Simulation summary

Task: estimate the GGA-PBE result for trigonal MgCd₂Zn₅Se₈ (space group P3m1, no. 156).
Answer: cell volume per atom 25.4 Å³ per atom